Simulation summary

Si-site Sn next to Si-site Zr in α-quartz SiO2 (P3221) (charge +1, spin 1/2, about C1 symmetry, nucleus: O with 1 Si at 1.62 Å and 1 Zr at 1.93 Å, 2.57 Å from the atom with the most spin) was studied in DFT-HSE06, where its integrated p spin density inside the atomic PAW sphere equals 0.034 electrons.
Rh migration by the vacancy mechanism in Mo3Si (Pm-3n) (on Mo's site, paired with a vacancy of Mo, rich limits set by the pure elements or spontaneous vacancies, ignoring other compounds) was studied in PBEsol on r2SCAN geometries (remark: the same calculation in r2SCAN missed its lab check; an upper bound; diffusion in real samples may be far faster), where its activation energy of diffusion with equilibrium vacancies, Mo-rich equals 4.51 eV and its activation energy of diffusion with equilibrium vacancies, Si-rich equals 4.02 eV.
Within RPBE, interstitial S in Co (Fm-3m) (ferromagnetic, under 1 bar each of H2S and H2, if no compound forms) (remark: not checked against measurements) is found to have a log10 of the equilibrium concentration of dissolved S in atoms per host atom at 100 °C of -31.9, a log10 of the equilibrium concentration of dissolved S in atoms per host atom at 400 °C of -19.0 and a log10 of the equilibrium concentration of dissolved S in atoms per host atom at 800 °C of -12.9.
ZrO2 (polar orthorhombic, Pca2_1) co-doped with La on 6.25% and Sc on 6.25% of cation sites, with charge-compensating vacancies on 3.12% of the O sublattice (stress-free, one quasi-random Zr28La2Sc2O62 cell) was studied in DFT-PBEsol (remark: not checked against measurements; a more distorted form of the stress-free polar phase is lower), where its polycrystalline bulk modulus in the Hill approximation equals 194 GPa and its polycrystalline shear modulus in the Hill approximation equals 85 GPa.
Al3Sc (Pm-3m) (L12 structure, in biaxial tension in (100), equal strains in the plane, free along its normal) was studied in DFT-r2SCAN (remark: past the first instability in r2SCAN), where its minimum acoustic tensor eigenvalue ρv² under 10% biaxial strain equals -22.6 GPa.
Cu on Zr's site in monoclinic ZrO2 (P21/c) (net spin 1 μB at charge -2 and 0 μB at charge -3) was studied in DD-r2SCAN (remark: the host also self-traps holes; such values missed their lab check), where its vertical emission energy for radiative hole capture at charge state -3 equals 3.59 eV and its vertical optical transition energy for hole ionization at q = -2 equals 5.80 eV.
An Al atom (in C3H7AlO; bonded to O, and to 3 O of the surface) of the adsorbed product of the step O-H* + O-AlMe(OiPr)* → (O)2Al(OiPr)* + CH4 (earlier: AlMe2(OiPr) monomer binds at O-H and loses Me as CH4) on amorphous InGaZnO4 with 6.9 OH per nm² (coverage 0.86 per nm²) was studied in HSE06 ΔSCF on r2SCAN+rVV10 geometries (remark: not checked against measurements; one small patch, and a learned potential made the glass; the surface is metastable, as it has a lower form; the product may have lower forms), where its Al 2p3/2 XPS chemical shift with respect to Al bound to O and 2 C in gas-phase dimethylaluminium isopropoxide equals -0.45 eV.
an intermediate species in the vapor-phase reaction between In(CH3)3 and Si2Cl6 that yields In(SiCl3)(CH3)2 and SiCl3CH3 (singlet, whose only reacting bonds are the old Si-Si and the new Si-C) was studied in ωB97M-V//ωB97X-D3(BJ) (remark: not checked against measurements), where its enthalpy at 298 K with respect to the infinitely separated reactants equals 35.9 kJ mol⁻¹.
A surface Ge atom (bonded to 3 Ge, and to F of the adsorbate; 0.4 Å below the adsorbate-free surface's top heavy atom) beside reacted SF4 (split into F2S (on Ge) and 2 × F (on Ge)) on bare Ge(100) p(2×2) surface with tilted dimers (coverage 0.78 per nm²) was studied in r2SCAN ΔSCF on r2SCAN+rVV10 geometries (remark: its lab check passed, but had no case like this; a 3p hole stands in for the 3d one; other products may be lower), where its Ge 3d5/2 binding energy (referenced to the vacuum level of the adsorbate-free surface, calibrated to one measured line) equals 34.14 eV, its EB(Ge 3d5/2) − EB(substrate Ge 3d5/2) equals 0.34 eV, its Ge 3d5/2 initial-state shift vs. the substrate line equals 0.08 eV and its ΔBE_final(Ge 3d5/2) vs. substrate peak equals 0.26 eV.
Within DFT-r2SCAN, TaAl3 (I4/mmm) (D022 structure, in tension along [101], other stresses relaxed) is found to have a frequency of the softest non-translational phonon mode in a small supercell under 12.5% tensile strain (negative values denote imaginary modes) of 1.11 THz.
Within r2SCAN with a full core hole, the O atom (of those within 4 Å) whose 1s level changes most at an O vacancy (charge +2) in amorphous In-Ga-Zn oxide (In:Ga:Zn = 1:3:6) (remark: such values missed their lab check; a learned potential made the glass; some sites aren't minima in HSE06; most sites include a lasting rearrangement of the glass) is found to have a mean O K-edge absorption onset over 37 sites (cross-section threshold 0.25 Mb, 1 eV broadening, calibrated to the measured ZnO peak) of 532.11 eV, a 37-site minimum of the O K-shell photoabsorption threshold Eth (0.25 Mb crossing, 1 eV smearing, calibrated to the experimental ZnO peak position) of 530.95 eV, an onset energy E_onset of the O K absorption edge at 0.25 Mb (largest of 37 site values, 1 eV broadening, calibrated against the measured ZnO peak) of 532.74 eV, a 1σ spread in the O K-edge onset energy across 37 sites of 0.44 eV, a site-averaged oxygen K-edge X-ray absorption onset for the 4 atoms bound to 2 gallium and 1 zinc (taken at 0.25 Mb after 1 eV broadening and calibration to the experimental peak of ZnO) of 532.34 eV and a site-averaged oxygen K-edge X-ray absorption onset for the 3 atoms bound to 2 gallium and 2 zinc (taken at 0.25 Mb after 1 eV broadening and calibration to the experimental peak of ZnO) of 532.49 eV.
Fe on Ga's site next to S on O's site in β-Ga2O3 (C2/m) (charge +2, spin 5/2, on the O site with 3 Ga at a mean 1.91 Å and the Ga site with 6 O at a mean 2.00 Å, about C1 symmetry, nucleus: O with 3 Ga at 1.88 to 2.13 Å and 1 Fe at 2.02 Å, 2.02 Å from the atom with the most spin) was studied in r2SCAN on HSE06 geometries, where its nuclear quadrupole coupling constant of ¹⁷O equals -2.69 MHz and its local spin population from Voronoi analysis equals 0.108 electrons.
Within DFT-PBEsol, the N-terminated rock-salt TaN(111) / C11b MoSi2(110) junction (listed from the bottom up, matched at 7:3 surface cells, strained by up to 2.6%, each crystal's close-packed rows turned from the last one's by 19°) (remark: the same calculation in r2SCAN missed its lab check; an idealized interface; a layer is distorted or partly rebuilt; this functional has a lower form; counted to the lower form of the bare face) is found to have a work of adhesion Wad of the TaN (lower)/MoSi2 (upper) interface of 1.21 J/m2.
Within rev-vdW-DF2, an ordered monolayer of the phosphonic acid C7H9O3P (R-PO(OH)2 → RPO3H* + ½ H2, R = benzyl) on bare Ir(111) (3.93 molecules per nm², 2 per cell) (remark: not checked against measurements) is found to have a work function of the unfunctionalized surface of 5.79 eV.
Within DFT-r2SCAN, α-Ga2O3 (R-3c) containing 1.3×10²¹ cm⁻³ substitutional H on O sites (2.08% site fraction) (periodic array of neutral dopants, at the undoped r2SCAN lattice, no spin-orbit coupling) (remark: not checked against measurements) is found to have a root-mean-square matrix element for electron scattering by dopants, multiplied by the cell volume, at wavevector transfer 0.70 Å⁻¹ and 1.31 eV from the band edge of 150 eV Å³.
Within PBEsol ΔSCF on HSE06 geometries, a Si atom (bonded to 1 H at 1.47 Å, 1 N at 1.71 Å and 2 Si at 2.33 to 2.35 Å; bonded to the added H; 1.2 Å into the Si from the interface) at interstitial H (charge 0; spin moment 1 μB; at the interface) in a stack of Si4O5N2 on (001) silicon (remark: atoms' shifts narrowly missed their lab check; one small model of the interface; the mean of any spin-split line; atoms move off their sites; the frozen core made Si's shifts 12% too large in test molecules) is found to have a silicon 2p core-electron binding energy relative to its average inside the Si with the defect absent of 0.38 eV.
Within r2SCAN+rVV10, the reaction Al-O + NH3 → Al-NH2 + H-O of one molecule with one Al-O bond in glassy Al2SiO5 (at one 1.7 Å bond picked for a low transition state, with the attacked Al bonded to 4 O, and the leaving O to 2 Al at an angle of 126° to the bond, at the transition state) (remark: a learned potential made the glass; other bonds change too; the attacked bond doesn't fully break) is found to have a partial charge of the attacked aluminum from Bader analysis of 2.50 e, a Bader charge on the leaving O atom of -1.55 e, a q_Bader(N of the molecule) of -1.58 e and a Bader charge on the transferred H atom of 0.60 e.
Within HSE06-D3(BJ)//r2SCAN+rVV10 with a ωB97M-V cluster correction, the reaction SnCl2(g) + H* → SnHCl2* (insertion in a surface bond) at a surface Sn atom next to Ge on H-covered Ge(001)-2×1 (2.56 nm² cell) (remark: not checked against measurements) is found to have an adsorption energy prior to reaction, negative for binding of -0.86 eV and an overall reaction energy, from the separated reactants to the product of -0.91 eV.
a single Ge adatom on monolayer 1T-SnS2 was studied in transition-state theory on PBEsol with r2SCAN+rVV10's prefactor (remark: the same calculation in r2SCAN+rVV10 missed its lab check on barriers), where its per-path rate constant for hopping in the lowest-barrier direction at 25 °C equals 750000 s⁻¹, its per-path rate constant for hopping in the lowest-barrier direction at 100 °C equals 1.7e+07 s⁻¹, its per-path rate constant for hopping in the lowest-barrier direction at 250 °C equals 5.7e+08 s⁻¹ and its per-path rate constant for hopping in the lowest-barrier direction at 400 °C equals 4.1e+09 s⁻¹.
Within HSE06 ΔSCF on r2SCAN geometries, a Zn atom (neighbours O at 2.11, 2.11, 2.16 and 2.37 Å; H at 1.59 Å; nearest metal Zn at 2.75 Å; 1.59 Å from the defect) at interstitial H (charge -1; as H on metal; nearest metals Zn at 1.6 Å, Zn at 2.2 Å, Zn at 2.7 Å, In at 2.8 Å and Zn at 3.0 Å) in amorphous In-Zn oxide (In:Zn = 2:1) (remark: not checked against measurements; a learned potential made the glass; usually not the lowest form at this charge; includes a lasting rearrangement of the glass; without the cell's charged background, about 0.2 eV higher per unit of positive charge) is found to have a Zn 2p BE shift vs. mean Zn BE of the defect-free film of 0.44 eV.
Ga-doped InSb (F-43m, 4.5×10²⁰ cm⁻³, 3.12% of In sites substituted) (periodic array of neutral dopants, at the undoped r2SCAN+rVV10 lattice, no spin-orbit coupling) was studied in HSE06 on r2SCAN geometries (remark: not checked against measurements), where its root-mean-square matrix element for electron scattering by dopants, multiplied by the cell volume, at wavevector transfer 0.83 Å⁻¹ and 0.74 eV from the band edge equals 83 eV Å³.
The reaction Ga* + F* + HBr(g) → GaBr* + HF(g) at a top Ga atom (originally bonded to 3 N and 3 F) on GaN(0001) with 0.75 ML F (relative to top-layer Ga) (1.40 nm² cell) was studied in HSE06-D3(BJ)//r2SCAN+rVV10 (remark: not checked against measurements; the polar slab has an unscreened field), where its reaction energy of the ligand uptake step equals -0.94 eV.
A Ti interstitial defect in ordered Mg0.25Zn0.75Se (P-43m) (an ordered alloy) was studied in DD-RSH-CAM (remark: a lower state may be missing; less sure for a partly filled d or f shell; this method missed its lab check), where its E(+3/+2) - E_VBM equals 0.30 eV, its E_CBM - E(+3/+2) equals 3.07 eV, its E(+2/+1) - E_VBM equals 2.36 eV and its E_CBM - E(+2/+1) equals 1.01 eV.
the reaction Rh(C2H4)2(acac)* → Rh(CH3C(O)CHC(CH2)O)(C2H4)2* + H* on Rh(111) precovered with 10.2 O per nm² (1.57 nm² cell, acac: acetylacetonate) was studied in optB88-vdW//rev-vdW-DF2 (remark: the same calculation in rev-vdW-DF2 missed its lab check on clean surfaces' barriers; it binds differently on the clean surface), where its change in transition-state energy from the clean surface, with both energies relative to the gas equals 1.45 eV.
Within ωB97M-V/SMD//B3LYP-D4, the SiF3-NHSi(OH)3 + H2O reaction in aqueous solution (Si–N cleavage, silicon nitride cluster model) (3 further explicit waters, in pure water, associative path) (remark: this method missed its lab check; no saddle was found, so a constrained structure stands in for it) is found to have an electronic energy of the fourth transition state (Si–N bond breaking) with respect to the isolated reactants of -64.2 kJ mol⁻¹.
Within PBEsol on rescaled r2SCAN geometries, a freestanding nanowire (growth direction [100], diameter 1.15 nm) of osmium silicide OsSi (Pm-3m) (24 atoms per repeat, as Os12Si12, 300 K, current along the wire) (remark: not checked against measurements; run without spin, though it may be magnetic) is found to have a Sharvin conductance of 11.7 G₀, a ballistic conductance per unit cross-sectional area of 0.876 ×10¹⁵ S/m², a ballistic G/A as a fraction of the bulk value of 1.97 and a σ/σ_bulk in the constant relaxation time approximation with τ = τ_bulk of 0.950.
heavily lead-doped AlN (P63mc, 2.78% of the aluminum replaced, 1.3×10²¹ dopant atoms/cm³) (periodic array of neutral dopants, at the undoped r2SCAN lattice, no spin-orbit coupling) was studied in DFT-r2SCAN (remark: not checked against measurements), where its calculated centre of gravity of the minority-spin impurity band in the band gap above the top of the valence band equals 3.46 eV, its calculated bottom of the in-gap minority-spin impurity band, measured from the valence band maximum equals 3.27 eV, its calculated minority-spin in-gap impurity band maximum above the valence band edge equals 3.56 eV, its occupancy of the minority-spin in-gap impurity band equals 0.0 %, its percentage lead character of the dopant-induced in-gap band in the minority spin channel equals 34 % and its fraction of the minority-spin in-gap impurity band localized on the nearest neighbors of Pb equals 53 %.
Within r2SCAN ΔSCF on r2SCAN+rVV10 geometries, a surface In atom (bonded to 5 O; 1.5 Å below the adsorbate-free surface's top heavy atom) beside the adsorbed product of the step O-ZnEt* + H2O → O-Zn(OH)* + C2H6 (earlier: ZnEt2 binds at O-H and loses Et as C2H6) on hydroxylated bixbyite In2O3(111), with 3.4 bridging OH per nm² (coverage 0.56 per nm²) (remark: its lab check passed, but had no case like this; the product may have lower forms) is found to have an EB(In 3d5/2) − EB(substrate In 3d5/2) of 0.52 eV, an In 3d5/2 initial-state shift vs. the substrate line of 0.49 eV and a ΔBE_final(In 3d5/2) vs. substrate peak of 0.03 eV.
The band of the symmetric C-H stretch of CH3 bonded to O (one mode per cell) at the reacting site after the step MeOH → OMe* + H* (MeOH dissociates at a bond to H) on p(2×2)-O on Ru(0001) at a quarter monolayer in hcp hollows (1.0 nm² cell) was studied in DFT-PBEsol (remark: such values missed their lab check in r2SCAN+rVV10; the product may have lower forms), where its harmonic frequency ω equals 2937 cm^-1.
Within PBEsol on r2SCAN+rVV10 geometries, a freestanding (101)-oriented tetragonal ZrO2 (P42/nmc) thin film with a thickness of 6 cation layers (indexed on a 3.6 × 3.6 × 5.2 Å cell, bare, doped with 1 Ta for Zr and 1 N for O per 45 Å² cell, dopants in the second cation layer) (remark: not checked against measurements) is found to have a ΔE_sol for host + monoclinic TaON → doped host + monoclinic ZrO2 of 0.492 eV per Ta and a Δ(E_vac,near − E_vac,far) on doping (faces near to and far from the dopants) of -0.75 eV.
Sb on N's site in wurtzite AlN (P63mc) (charge +1, spin 1/2, about C3v symmetry, nucleus: N with 4 Al at 1.87 to 1.90 Å, 3.07 Å from the atom with the most spin, mean of 3 alike) was studied in PBEsol on HSE06 geometries, where its isotropic part of the nitrogen-14 hyperfine tensor equals 10.5 MHz, its nitrogen-14 anisotropic hyperfine parameter (A∥ − a)/2 equals 3.87 MHz, its CQ(¹⁴N) equals 0.37 MHz and its local spin population from Voronoi analysis equals 0.079 electrons.
solid Os(C17H29)(CO)2H (C17H29 has SMILES CC(C)c1c[c-](C(C)C)c(C(C)C)c1C(C)C) (molecular crystal, space group C2/c, 4 formula units per primitive cell, hypothetical packing copied from the Ru analogue, an ordered model of a disordered crystal) was studied in rev-vdW-DF2 (remark: this method missed its lab check on differences between like compounds; melting and decomposition are ignored; this method overstates metal-organics' vapor pressures, on average over tenfold; this functional's sublimation energies depend on the pseudopotentials), where its log10 of the vapor pressure in Pa at 25 °C equals -3.3, its log10 of the vapor pressure in Pa at 75 °C equals -0.4, its log10 of the vapor pressure in Pa at 125 °C equals 1.9, its log10 of the vapor pressure in Pa at 175 °C equals 3.6 and its T_sub at a vapor pressure of 1 Torr equals 405 K.